{"compound": "vitreous Na2Si2O5", "system": "reaction Si-O + HF → Si-F + H-O of one molecule with one Si-O bond, pre-reaction complex at a representative 1.61 Å Si–O bond, attacked Si coordinated by 4 O, leaving O by 2 Si at 162° to that bond", "method": "r2SCAN+rVV10", "remark": "a learned potential made the glass; other bonds change too", "Bader charge on the attacked Si atom [e]": 3.26, "AIM charge on the departing oxygen atom [e]": -1.64, "q_Bader(F of the molecule) [e]": -0.81, "net atomic charge of the transferred H from Bader analysis [e]": 0.76}
{"compound": "organosilicate glass (SiCOH) with 25% of its bridges as Si-CH2-Si (Si32C16O48H32 model)", "system": "reaction Si-C + HBr → Si-Br + H-C of one molecule with one Si-C bond, pre-reaction complex at one 1.87 Å Si–C bond chosen for a low-energy transition state, attacked Si bonded to 2 O and 2 C, leaving C bonded to 2 H and 2 Si at 108°, 108° and 120° to that bond", "method": "r2SCAN+rVV10", "remark": "the glass is a bond-switching model", "Bader charge on the attacked Si atom [e]": 3.03, "AIM charge on the departing carbon atom [e]": -1.44, "q_Bader(Br of the molecule) [e]": -0.42, "net atomic charge of the transferred H from Bader analysis [e]": 0.37}
{"compound": "a-Si:H supercell of composition H12Si108 (hydrogen atomic fraction 10%)", "system": "reaction Si-H + HBr → Si-Br + H2 of one molecule with one Si-H bond, at one 1.49 Å bond picked for a low transition state, with the attacked Si bonded to H at 1.49, Si at 2.37, Si at 2.42 and Si at 2.48 Å, and the leaving H to 1 Si, in the product", "method": "r2SCAN+rVV10", "remark": "a learned potential made the glass", "Bader charge on the attacked Si atom [e]": 0.54, "q_Bader(Br of the molecule) [e]": -0.66}
{"compound": "amorphous Si40O70 (SiOₓ, x = 1.75)", "system": "reaction Si-Si + HBr → Si-Br + H-Si of one molecule with one Si-Si bond, at one 2.3 Å bond picked for a low product, with the attacked Si bonded to 3 O and 1 Si, and the leaving Si to 3 O and 1 Si at angles of 110°, 110° and 111° to the bond, before the molecule comes", "method": "r2SCAN+rVV10", "remark": "the glass is a bond-switching model", "Bader charge on the attacked Si atom [e]": 2.63, "AIM charge on the departing silicon atom [e]": 2.29}
{"compound": "Si40C44H60 model of a-SiC:H at 42 at% H", "system": "reaction Si-C + HCl → Si-Cl + H-C of one molecule with one Si-C bond, at one 1.9 Å bond picked for a low transition state, with the attacked Si bonded to 4 C, and the leaving C to 4 Si at angles of 84°, 104° and 136° to the bond, in the product", "method": "r2SCAN+rVV10", "remark": "the glass is a bond-switching model", "Bader charge on the attacked Si atom [e]": 2.74, "AIM charge on the departing carbon atom [e]": -2.08, "q_Bader(Cl of the molecule) [e]": -0.75, "net atomic charge of the transferred H from Bader analysis [e]": 0.01}
{"compound": "amorphous CaMgSi2O6", "system": "reaction Si-O + NH3 → Si-NH2 + H-O of one molecule with one Si-O bond, at one 1.68 Å bond picked as typical, with the attacked Si bonded to 4 O, and the leaving O to 2 Si and 1 Ca at angles of 89° and 124° to the bond, at the transition state", "method": "r2SCAN+rVV10", "remark": "a learned potential made the glass; other bonds change too; the highest of 2 saddles", "Bader charge on the attacked Si atom [e]": 3.15, "AIM charge on the departing oxygen atom [e]": -1.60, "q_Bader(N of the molecule) [e]": -1.53, "net atomic charge of the transferred H from Bader analysis [e]": 0.49}
{"compound": "amorphous SiO2 with one OH group per six Si atoms (Si36O75H6 model)", "system": "reaction Si-O + H2S → Si-SH + H-O of one molecule with one Si-O bond, for one 1.61 Å bond taken as typical, leaving O linking 2 Si at 150°, attacked Si 4-fold coordinated by O, before uptake of the gas molecule", "method": "r2SCAN+rVV10", "remark": "the glass is a bond-switching model", "Bader charge on the attacked Si atom [e]": 3.28, "AIM charge on the departing oxygen atom [e]": -1.64}
{"compound": "amorphous SiBCN with 8% H (modelled as Si28B24N54C8H10)", "system": "reaction Si-C + CH3OH → Si-OCH3 + H-C of one molecule with one Si-C bond, at one 1.81 Å bond picked as typical, with the attacked Si bonded to 2 N and 2 C, and the leaving C to 2 B and 2 Si at angles of 81°, 104° and 132° to the bond, in the product", "method": "r2SCAN+rVV10", "remark": "the glass is a bond-switching model; other bonds change too; the attacked bond doesn't fully break", "Bader charge on the attacked Si atom [e]": 2.99, "AIM charge on the departing carbon atom [e]": -2.21, "q_Bader(O of the molecule) [e]": -1.33, "net atomic charge of the transferred H from Bader analysis [e]": 0.06}